Relaxed structures from a DFT study of interstitial H near the interface of pseudomorphic Al0.25Ga0.75As on GaAs(001)

They can include metastable forms and reference structures, such as a clean host or a free molecule. Learned potentials proposed many of the starting structures, and made any amorphous part.

A periodic cell (Al12As96Ga84H, net moment 1 μB), relaxed in HSE06:
193
Lattice="11.3359 0 0 0 11.3359 0 0 0 34.0223" pbc="T T T"
As 1.41 1.418 0.693
As 7.078 1.417 0.692
As 4.251 4.259 0.693
As 9.92 4.258 0.692
As 1.41 7.085 0.692
As 7.078 7.086 0.693
As 4.252 9.927 0.692
As 9.919 9.926 0.693
Ga 2.832 0.005 2.11
Ga 8.498 0.004 2.111
Ga 5.664 2.837 2.11
Ga 11.333 2.838 2.111
Ga 2.83 5.672 2.111
Ga 8.499 5.672 2.11
Ga 5.664 8.507 2.111
Ga 11.332 8.504 2.11
As 4.248 1.422 3.528
As 9.915 1.421 3.527
As 1.412 4.256 3.528
As 7.081 4.255 3.525
As 4.246 7.09 3.527
As 9.915 7.089 3.528
As 1.414 9.922 3.523
As 7.08 9.924 3.528
Ga 5.664 0.005 4.945
Ga 11.334 0.002 4.937
Ga 2.83 2.839 4.944
Ga 8.497 2.839 4.942
Ga 5.664 5.673 4.94
Ga 11.331 5.673 4.945
Ga 2.829 8.508 4.943
Ga 8.497 8.506 4.944
As 1.413 1.418 6.355
As 7.081 1.424 6.36
As 4.248 4.259 6.358
As 9.913 4.255 6.36
As 1.411 7.092 6.361
As 7.078 7.089 6.358
As 4.244 9.925 6.361
As 9.919 9.924 6.355
Ga 2.829 0.007 7.779
Ga 8.505 0.006 7.769
Ga 5.663 2.843 7.776
Ga 11.33 2.831 7.769
Ga 2.832 5.678 7.775
Ga 8.494 5.673 7.776
Ga 5.659 8.505 7.775
Ga 11.329 8.508 7.779
As 4.249 1.426 9.193
As 9.914 1.423 9.196
As 1.414 4.248 9.176
As 7.079 4.258 9.197
As 4.243 7.094 9.2
As 9.911 7.088 9.193
As 1.412 9.925 9.196
As 7.088 9.922 9.176
Ga 5.68 0.004 10.591
Ga 11.332 0.005 10.612
Ga 8.496 2.84 10.614
Ga 2.833 2.851 10.605
Ga 5.661 5.676 10.615
Ga 11.333 5.656 10.591
Ga 2.824 8.512 10.623
Ga 8.486 8.503 10.605
As 1.4 1.449 12.021
As 7.074 1.426 12.027
As 4.241 4.265 12.037
As 9.91 4.262 12.027
As 1.392 7.071 12.01
As 7.071 7.095 12.037
As 4.265 9.944 12.01
As 9.888 9.937 12.021
Ga 2.875 0.081 13.403
Ga 5.666 2.849 13.447
Ga 8.488 5.67 13.447
Ga 11.256 8.461 13.403
Ga 8.484 0.015 13.453
Ga 11.321 2.852 13.453
Ga 2.822 5.686 13.456
Ga 5.65 8.515 13.456
H 2.548 8.788 13.799
As 1.592 9.744 14.695
As 4.258 1.443 14.884
As 9.92 1.416 14.866
As 7.094 4.242 14.873
As 1.415 4.256 14.873
As 4.263 7.073 14.888
As 9.893 7.078 14.884
As 7.08 9.922 14.873
Ga 5.669 0.003 16.288
Ga 2.829 2.846 16.303
Ga 8.508 2.828 16.292
Ga 5.682 5.654 16.286
Ga 11.334 5.668 16.288
Ga 8.49 8.507 16.303
Ga 0.012 11.324 16.27
Ga 2.88 8.456 16.377
As 1.417 1.413 17.707
As 7.085 1.415 17.71
As 4.256 4.255 17.715
As 9.921 4.251 17.71
As 1.401 7.07 17.738
As 7.081 7.08 17.715
As 4.267 9.935 17.738
As 9.924 9.919 17.707
Ga 2.83 0.01 19.14
Ga 0.002 2.834 19.128
Ga 5.668 2.833 19.13
Ga 2.836 5.659 19.143
Ga 8.504 5.668 19.13
Ga 5.677 8.5 19.143
Ga 11.326 8.506 19.14
Ga 8.503 11.334 19.128
As 9.919 1.417 20.547
As 7.086 4.25 20.549
As 4.253 1.421 20.556
As 1.417 4.246 20.559
As 4.25 7.087 20.555
As 9.916 7.084 20.556
As 1.416 9.92 20.553
As 7.09 9.919 20.558
Al 5.668 -0.001 21.964
Al 11.334 0.002 21.961
Ga 2.835 2.833 21.978
Ga 8.502 2.834 21.969
Al 0.001 5.669 21.964
Al 5.669 5.668 21.961
Ga 2.833 8.504 21.974
Ga 8.503 8.501 21.978
As 1.411 1.412 23.384
As 7.081 1.414 23.381
As 4.256 4.258 23.384
As 9.923 4.256 23.381
As 1.412 7.082 23.384
As 7.079 7.08 23.384
As 4.254 9.925 23.384
As 9.925 9.925 23.384
Ga 2.832 0.001 24.803
Ga 8.501 0.002 24.801
Ga 5.668 2.835 24.801
Ga 11.335 2.835 24.801
Ga 2.834 5.67 24.802
Ga 8.501 5.668 24.801
Ga 0 8.504 24.803
Ga 5.666 8.503 24.802
As 4.25 1.419 26.22
As 9.917 1.419 26.22
As 1.416 4.252 26.22
As 7.084 4.252 26.22
As 4.249 7.087 26.221
As 9.917 7.087 26.22
As 1.416 9.92 26.222
As 7.084 9.92 26.22
Al 5.667 0.002 27.629
Al 11.334 0.002 27.629
Ga 2.833 2.836 27.639
Ga 8.501 2.836 27.64
Al 5.667 5.67 27.629
Al 11.335 5.67 27.629
Ga 2.833 8.504 27.641
Ga 8.5 8.504 27.639
As 1.411 1.415 29.049
As 7.078 1.415 29.049
As 4.254 4.258 29.049
As 9.922 4.258 29.049
As 1.41 7.083 29.049
As 7.078 7.083 29.049
As 4.254 9.926 29.049
As 9.921 9.926 29.049
Ga 2.832 0.003 30.467
Ga 8.5 0.002 30.467
Ga 5.666 2.837 30.467
Ga 11.334 2.836 30.467
Ga 2.832 5.67 30.467
Ga 8.5 5.67 30.467
Ga 5.666 8.504 30.467
Ga 11.334 8.505 30.467
As 4.248 1.42 31.886
As 9.916 1.42 31.886
As 1.415 4.254 31.886
As 7.082 4.254 31.886
As 4.248 7.088 31.886
As 9.916 7.088 31.886
As 1.414 9.922 31.886
As 7.083 9.922 31.886
Al 5.666 0.003 33.295
Al 11.333 0.003 33.297
Ga 2.831 2.838 33.304
Ga 8.499 2.837 33.304
Al 5.665 5.671 33.297
Al 11.333 5.671 33.295
Ga 2.831 8.505 33.304
Ga 8.499 8.505 33.304

A periodic cell (Al12As96Ga84H, charge -1), relaxed in HSE06:
193
Lattice="11.3359 0 0 0 11.3359 0 0 0 34.0223" pbc="T T T"
As 1.415 1.416 0.693
As 7.083 1.416 0.693
As 4.256 4.257 0.692
As 9.925 4.258 0.693
As 1.415 7.084 0.693
As 7.083 7.084 0.693
As 4.257 9.925 0.694
As 9.924 9.925 0.692
Ga 2.836 0.004 2.115
Ga 8.504 0.003 2.114
Ga 0.003 2.838 2.115
Ga 5.67 2.837 2.115
Ga 2.837 5.671 2.114
Ga 8.505 5.672 2.115
Ga 0.002 8.506 2.114
Ga 5.671 8.505 2.115
As 4.253 1.421 3.53
As 9.922 1.421 3.529
As 1.42 4.255 3.53
As 7.087 4.255 3.529
As 4.255 7.087 3.528
As 9.922 7.089 3.53
As 1.418 9.924 3.528
As 7.088 9.923 3.53
Ga 8.506 2.839 4.949
Ga 2.837 8.506 4.945
Ga 0.003 0.005 4.951
Ga 5.671 0.004 4.951
Ga 2.838 2.839 4.952
Ga 0.004 5.673 4.951
Ga 5.672 5.672 4.951
Ga 8.506 8.507 4.952
As 1.42 1.422 6.364
As 7.089 1.423 6.362
As 4.256 4.256 6.366
As 9.922 4.256 6.362
As 1.423 7.092 6.361
As 7.089 7.089 6.364
As 4.252 9.921 6.36
As 9.923 9.925 6.366
Ga 2.837 0.003 7.784
Ga 8.505 0.009 7.788
Ga 0.004 2.841 7.787
Ga 5.675 2.838 7.788
Ga 2.84 5.678 7.786
Ga 8.507 5.673 7.787
Ga 0.009 8.509 7.786
Ga 5.669 8.506 7.784
As 4.257 1.416 9.193
As 9.923 1.425 9.201
As 1.421 4.261 9.193
As 7.092 4.256 9.201
As 4.259 7.089 9.201
As 9.928 7.091 9.193
As 1.42 9.928 9.201
As 7.083 9.926 9.193
Ga 5.671 0.004 10.627
Ga 11.33 0.002 10.63
Ga 2.844 2.843 10.607
Ga 8.511 2.844 10.63
Ga 0.014 5.683 10.623
Ga 5.669 5.664 10.63
Ga 2.838 8.508 10.621
Ga 8.509 8.513 10.607
As 1.421 1.438 12.018
As 7.09 1.424 12.038
As 4.246 4.246 12.032
As 9.931 4.264 12.04
As 1.428 7.097 12.033
As 7.104 7.09 12.018
As 4.256 9.925 12.043
As 9.912 9.915 12.031
Ga 2.849 0.046 13.447
Ga 5.713 8.519 13.447
Ga 8.507 0.002 13.457
Ga 0.014 2.844 13.465
Ga 5.669 2.841 13.457
Ga 2.845 5.692 13.48
Ga 8.511 5.684 13.465
Ga 0.023 8.515 13.479
As 4.361 7.048 14.835
As 1.379 10.032 14.835
As 4.274 1.419 14.888
As 9.913 1.434 14.872
As 7.101 4.246 14.872
As 1.428 4.252 14.882
As 9.919 7.097 14.882
H 1.489 7.158 14.913
As 7.086 9.943 14.888
Ga 2.443 8.113 15.893
Ga 11.329 0.047 16.307
Ga 2.835 2.828 16.29
Ga 8.487 2.82 16.3
Ga 0.013 5.682 16.305
Ga 5.713 5.662 16.307
Ga 8.495 8.504 16.29
Ga 5.602 11.271 16.35
As 4.107 9.777 17.576
As 1.431 1.422 17.733
As 7.061 1.394 17.701
As 9.908 4.241 17.705
As 4.256 4.257 17.708
As 7.088 7.101 17.733
As 9.924 9.925 17.708
As 1.379 7.048 17.81
Ga 5.665 2.826 19.121
Ga 11.332 2.838 19.124
Ga 8.505 5.666 19.124
Ga 5.608 8.56 19.064
Ga 2.89 11.278 19.064
Ga 8.493 11.334 19.121
Ga 2.851 5.659 19.16
Ga 11.326 8.52 19.16
As 4.242 1.402 20.532
As 9.916 1.414 20.546
As 7.081 4.25 20.546
As 4.27 7.099 20.548
As 1.43 9.939 20.548
As 7.068 9.911 20.532
As 1.417 4.24 20.562
As 9.907 7.086 20.562
Al 5.668 0.001 21.942
Al 0.002 0.001 21.953
Ga 2.833 2.814 21.958
Ga 8.5 2.833 21.957
Al 0.001 5.67 21.957
Al 5.668 5.671 21.953
Ga 2.832 8.501 21.953
Ga 8.481 8.502 21.958
As 1.41 1.408 23.386
As 7.078 1.411 23.375
As 4.253 4.25 23.371
As 9.921 4.254 23.378
As 1.414 7.083 23.379
As 7.075 7.079 23.386
As 4.255 9.924 23.374
As 9.917 9.922 23.371
Ga 8.501 0 24.788
Ga 5.667 2.834 24.788
Ga 11.335 2.835 24.794
Ga 2.835 5.665 24.788
Ga 8.502 5.668 24.794
Ga 5.662 8.504 24.793
Ga 11.332 8.504 24.788
Ga 2.835 11.331 24.793
As 4.251 1.417 26.216
As 9.917 1.417 26.216
As 7.083 4.25 26.216
As 1.417 4.252 26.217
As 4.248 7.084 26.217
As 9.919 7.086 26.217
As 1.415 9.917 26.217
As 7.084 9.92 26.216
Al 0 0.001 27.622
Al 5.668 0.001 27.623
Ga 2.834 2.834 27.631
Ga 8.501 2.834 27.632
Al 0.001 5.669 27.624
Al 5.668 5.669 27.623
Ga 2.832 8.501 27.632
Ga 8.501 8.503 27.631
As 1.413 1.413 29.046
As 7.08 1.413 29.047
As 4.255 4.256 29.046
As 9.923 4.256 29.046
As 1.412 7.081 29.049
As 7.08 7.081 29.046
As 4.255 9.924 29.045
As 9.923 9.924 29.046
Ga 2.835 0.001 30.463
Ga 8.503 0.001 30.464
Ga 0 2.836 30.463
Ga 5.668 2.836 30.464
Ga 2.835 5.669 30.464
Ga 8.502 5.669 30.463
Ga 0 8.504 30.464
Ga 5.668 8.504 30.463
As 4.252 1.418 31.885
As 9.92 1.419 31.885
As 1.417 4.252 31.885
As 7.086 4.253 31.885
As 4.252 7.087 31.885
As 9.919 7.086 31.885
As 1.418 9.921 31.885
As 7.085 9.921 31.885
Al 0.002 0.003 33.296
Al 5.669 0.002 33.296
Ga 2.835 2.836 33.304
Ga 8.504 2.837 33.305
Al 0.002 5.67 33.296
Al 5.67 5.67 33.296
Ga 2.836 8.505 33.304
Ga 8.503 8.504 33.304

A periodic cell (Al24As192Ga168H, charge +1), relaxed in HSE06:
385
Lattice="11.3359 11.3359 0 -11.3359 11.3359 0 0 0 34.0223" pbc="T T T"
As 1.416 1.415 0.69
As -1.416 4.252 0.688
As 4.253 4.252 0.691
As -4.252 7.083 0.688
As 1.416 7.083 0.69
As 7.085 7.083 0.691
As -7.081 9.918 0.685
As -1.415 9.92 0.689
As 4.253 9.92 0.69
As 9.921 9.92 0.691
As -4.251 12.751 0.689
As 1.416 12.752 0.69
As 7.084 12.752 0.69
As -1.415 15.587 0.689
As 4.252 15.588 0.689
As 1.417 18.419 0.689
Ga 0 2.834 2.105
Ga -2.834 5.668 2.104
Ga 2.834 5.667 2.106
Ga -5.667 8.501 2.105
Ga -0.001 8.501 2.106
Ga 5.668 8.502 2.107
Ga -8.498 11.332 2.101
Ga -2.833 11.335 2.106
Ga 2.834 11.336 2.105
Ga 8.503 11.336 2.106
Ga -5.667 14.168 2.105
Ga 0 14.169 2.107
Ga 5.669 14.171 2.106
Ga -2.832 17.002 2.106
Ga 2.835 17.004 2.106
Ga 0.002 19.837 2.105
As -1.415 1.417 3.525
As -4.251 4.252 3.523
As 1.416 4.25 3.525
As -7.083 7.084 3.524
As -1.417 7.084 3.523
As 4.253 7.082 3.525
As -9.914 9.917 3.521
As -4.252 9.918 3.524
As 1.417 9.919 3.524
As 7.086 9.919 3.525
As -7.082 12.747 3.521
As -1.416 12.752 3.525
As 4.252 12.752 3.524
As -4.248 15.584 3.523
As 1.417 15.587 3.525
As -1.413 18.417 3.523
Ga -2.833 2.836 4.936
Ga -5.666 5.67 4.938
Ga -0.002 5.667 4.937
Ga -8.499 8.501 4.938
Ga -2.836 8.5 4.936
Ga 2.832 8.499 4.935
Ga -11.326 11.337 4.931
Ga -5.667 11.333 4.939
Ga 0 11.334 4.938
Ga 5.671 11.338 4.937
Ga -8.503 14.16 4.93
Ga -2.833 14.168 4.94
Ga 2.836 14.171 4.937
Ga -5.666 16.999 4.935
Ga 0.002 17.003 4.941
Ga -2.829 19.836 4.934
As -7.08 15.57 6.345
As -1.401 21.25 6.345
As 1.418 1.417 6.36
As -1.417 4.251 6.359
As -4.252 7.086 6.359
As 1.417 7.083 6.357
As -7.086 9.92 6.359
As -1.419 9.918 6.357
As 4.253 9.916 6.354
As -4.249 12.75 6.358
As 1.418 12.752 6.357
As 7.088 12.754 6.358
As -1.414 15.583 6.361
As 4.252 15.589 6.357
As -4.243 18.413 6.352
As 1.421 18.419 6.359
Ga 2.83 5.64 7.748
Ga 8.53 11.34 7.748
Ga 0 2.834 7.774
Ga -2.835 5.669 7.771
Ga -5.67 8.504 7.773
Ga -0.008 8.497 7.768
Ga 5.675 8.495 7.755
Ga -8.502 11.336 7.775
Ga -2.836 11.332 7.774
Ga 2.837 11.333 7.763
Ga -5.668 14.163 7.773
Ga 0.003 14.167 7.775
Ga 5.673 14.178 7.768
Ga -2.83 17 7.775
Ga 2.838 17.006 7.774
Ga 0.007 19.838 7.773
As -1.415 1.417 9.195
As 1.417 4.249 9.195
As -4.251 4.254 9.196
As 4.267 7.043 9.156
As -7.087 7.089 9.195
As -1.419 7.085 9.196
As -9.918 9.92 9.196
As -4.255 9.921 9.195
As 1.414 9.922 9.188
As 7.127 9.903 9.156
As -1.414 12.75 9.195
As -7.086 12.752 9.196
As 4.248 12.756 9.188
As -4.246 15.577 9.191
As 1.42 15.585 9.195
As -1.408 18.416 9.191
Ga 2.794 8.416 10.528
Ga 5.754 11.377 10.528
Ga 0.004 0.002 10.612
Ga -2.829 2.841 10.608
Ga 2.832 2.83 10.612
Ga -5.664 5.679 10.606
Ga -0.007 5.663 10.608
Ga -8.501 8.506 10.614
Ga -2.845 8.498 10.606
Ga -5.672 11.335 10.614
Ga -0.023 11.313 10.612
Ga -2.837 14.161 10.614
Ga 2.857 14.193 10.612
Ga -5.664 16.983 10.611
Ga 0.009 17.007 10.614
Ga -2.813 19.834 10.611
As 4.473 9.697 11.81
As 1.418 1.416 12.034
As -1.417 4.251 12.036
As -4.253 7.087 12.036
As 1.413 7.078 12.038
As -7.087 9.921 12.035
As -1.439 9.921 12.036
As -4.257 12.754 12.035
As 1.363 12.807 12.009
As 7.092 12.757 12.038
As -7.086 15.582 12.034
As -1.428 15.598 12.024
As 4.249 15.609 12.036
As -4.221 18.39 12.02
As 1.416 18.427 12.035
As -1.412 21.256 12.034
H 3.582 10.587 12.678
Ga -2.836 5.67 13.45
Ga -0.026 8.499 13.431
Ga 5.671 14.196 13.431
Ga 0.002 2.832 13.45
Ga 2.834 5.657 13.452
Ga 5.746 8.424 13.501
Ga -5.672 8.506 13.452
Ga -8.503 11.337 13.454
Ga -2.848 11.343 13.461
Ga 8.513 11.336 13.452
Ga -5.671 14.169 13.458
Ga -0.042 14.212 13.473
Ga -2.824 16.994 13.466
Ga 2.827 17.018 13.461
Ga 0.001 19.841 13.458
Ga 2.512 11.658 13.782
As -1.415 1.418 14.872
As 1.417 4.248 14.872
As -4.251 4.252 14.873
As -7.087 7.092 14.875
As -1.418 7.086 14.873
As 4.243 7.079 14.878
As -9.918 9.921 14.873
As -4.257 9.92 14.875
As 1.357 9.891 14.932
As 7.091 9.927 14.878
As -7.087 12.753 14.873
As -1.432 12.76 14.881
As 4.279 12.814 14.932
As -4.257 15.589 14.876
As 1.41 15.602 14.881
As -1.42 18.427 14.876
Ga 0.002 0 16.293
Ga -2.831 2.834 16.29
Ga 2.834 2.833 16.294
Ga -5.669 5.675 16.29
Ga 0 5.666 16.288
Ga 5.667 5.665 16.304
Ga -8.504 8.507 16.297
Ga -2.841 8.504 16.291
Ga 2.853 8.5 16.321
Ga 8.505 8.504 16.306
Ga -5.673 11.338 16.296
Ga 5.67 11.317 16.319
Ga -0.051 11.352 16.342
Ga -2.847 14.178 16.306
Ga 2.818 14.221 16.343
Ga -0.008 17.017 16.305
As 1.416 1.417 17.709
As -1.417 4.252 17.707
As 4.247 4.251 17.713
As -4.253 7.086 17.709
As 1.413 7.084 17.709
As 7.082 7.087 17.713
As -7.087 9.922 17.711
As -1.443 9.914 17.735
As 4.248 9.923 17.732
As 9.921 9.924 17.713
As -4.259 12.754 17.715
As 1.408 12.761 17.723
As 7.085 12.756 17.709
As -1.422 15.593 17.714
As 4.257 15.614 17.734
As 1.414 18.428 17.715
Ga 0 2.834 19.128
Ga -2.834 5.668 19.127
Ga 2.832 5.668 19.133
Ga -5.671 8.505 19.129
Ga -0.001 8.502 19.135
Ga 5.672 8.498 19.144
Ga -8.504 11.338 19.131
Ga -2.852 11.343 19.147
Ga 2.825 11.345 19.145
Ga 8.502 11.338 19.134
Ga -5.672 14.172 19.136
Ga -0.011 14.18 19.142
Ga 5.668 14.171 19.135
Ga -2.837 17.007 19.137
Ga 2.827 17.022 19.147
Ga -0.002 19.843 19.136
As -1.416 1.419 20.547
As -4.251 4.254 20.547
As 1.413 4.252 20.547
As -1.418 7.082 20.548
As -9.921 9.924 20.55
As -7.087 12.753 20.55
As -7.083 7.093 20.556
As 4.249 7.083 20.551
As -4.262 9.919 20.556
As 1.411 9.921 20.553
As 7.084 9.923 20.552
As -1.422 12.755 20.554
As 4.251 12.757 20.552
As -4.256 15.59 20.551
As 1.412 15.594 20.554
As -1.418 18.423 20.55
Al -0.002 0.002 21.965
Ga -2.834 2.836 21.968
Ga 2.832 2.835 21.968
Al -5.669 5.67 21.965
Al -0.001 5.668 21.965
Al 5.666 5.669 21.968
Ga -8.504 8.509 21.972
Ga -2.836 8.502 21.968
Ga 2.833 8.503 21.971
Ga 8.502 8.504 21.971
Al -5.674 11.338 21.97
Al -0.005 11.339 21.968
Al 5.667 11.337 21.968
Ga -2.839 14.174 21.972
Ga 2.831 14.175 21.971
Al -0.004 17.009 21.97
As 1.413 1.417 23.379
As -1.415 4.254 23.379
As 4.251 4.254 23.38
As -4.254 7.083 23.379
As 1.413 7.083 23.379
As 7.081 7.085 23.38
As -7.086 9.925 23.385
As -1.417 9.921 23.38
As 4.252 9.923 23.38
As 9.921 9.924 23.38
As -4.256 12.752 23.381
As 1.413 12.752 23.38
As 7.082 12.752 23.379
As -1.417 15.592 23.381
As 4.253 15.592 23.38
As 1.413 18.422 23.381
Ga -0.001 2.835 24.8
Ga -2.835 5.668 24.8
Ga 2.833 5.669 24.8
Ga -5.669 8.503 24.8
Ga -0.001 8.502 24.8
Ga 5.667 8.503 24.801
Ga -8.505 11.339 24.803
Ga -2.836 11.337 24.8
Ga 2.832 11.337 24.8
Ga 8.501 11.338 24.8
Ga -5.67 14.171 24.801
Ga -0.002 14.172 24.8
Ga 5.667 14.171 24.8
Ga -2.836 17.006 24.802
Ga 2.833 17.006 24.8
Ga -0.001 19.84 24.801
As -1.416 1.416 26.217
As -4.253 4.253 26.216
As 1.414 4.254 26.217
As -7.084 7.084 26.217
As -1.415 7.083 26.216
As 4.252 7.084 26.217
As -9.923 9.922 26.219
As -4.254 9.921 26.217
As 1.414 9.921 26.216
As 7.082 9.922 26.217
As -7.085 12.753 26.219
As -1.416 12.752 26.216
As 4.252 12.752 26.216
As -4.255 15.59 26.218
As 1.414 15.59 26.216
As -1.416 18.421 26.218
Al -0.001 0.001 27.634
Ga -2.835 2.835 27.633
Ga 2.833 2.836 27.634
Al -5.668 5.668 27.631
Al 0 5.669 27.632
Al 5.667 5.669 27.633
Ga -8.503 8.503 27.632
Ga -2.834 8.502 27.632
Ga 2.833 8.503 27.633
Ga 8.501 8.503 27.633
Al -5.669 11.337 27.632
Al -0.001 11.337 27.631
Al 5.667 11.337 27.632
Ga -2.835 14.171 27.632
Ga 2.833 14.171 27.631
Al -0.001 17.005 27.632
As 1.414 1.416 29.047
As -1.415 4.253 29.046
As 4.253 4.254 29.047
As -4.253 7.083 29.045
As 1.415 7.083 29.046
As 7.082 7.084 29.047
As -7.083 9.921 29.046
As -1.415 9.921 29.045
As 4.253 9.922 29.046
As 9.92 9.922 29.047
As -4.253 12.752 29.046
As 1.415 12.751 29.045
As 7.082 12.751 29.046
As -1.416 15.59 29.046
As 4.253 15.589 29.044
As 1.414 18.419 29.046
Ga 0 2.835 30.465
Ga -2.834 5.668 30.463
Ga 2.834 5.669 30.465
Ga -5.668 8.502 30.463
Ga 0 8.503 30.463
Ga 5.667 8.503 30.465
Ga -8.502 11.336 30.465
Ga -2.833 11.336 30.463
Ga 2.833 11.337 30.464
Ga 8.501 11.336 30.465
Ga -5.668 14.17 30.464
Ga 0 14.17 30.463
Ga 5.667 14.17 30.463
Ga -2.834 17.004 30.465
Ga 2.834 17.003 30.463
Ga -0.001 19.838 30.464
As -1.415 1.414 31.883
As -4.253 4.253 31.882
As 1.415 4.253 31.883
As -7.082 7.082 31.881
As -1.414 7.083 31.882
As 4.253 7.083 31.884
As -9.922 9.921 31.883
As -4.252 9.921 31.881
As 1.415 9.921 31.883
As 7.082 9.921 31.884
As -7.082 12.751 31.883
As -1.414 12.751 31.882
As 4.253 12.751 31.883
As -4.253 15.589 31.884
As 1.415 15.589 31.882
As -1.415 18.419 31.884
Al 0 0 33.297
Ga -2.834 2.834 33.294
Ga 2.834 2.834 33.295
Al -5.668 5.667 33.296
Al 0 5.668 33.297
Al 5.668 5.668 33.298
Ga -8.501 8.5 33.293
Ga -2.833 8.502 33.294
Ga 2.834 8.502 33.295
Ga 8.502 8.502 33.296
Al -5.666 11.335 33.295
Al 0 11.336 33.297
Al 5.668 11.336 33.297
Ga -2.833 14.169 33.295
Ga 2.834 14.17 33.294
Al 0.001 17.003 33.297
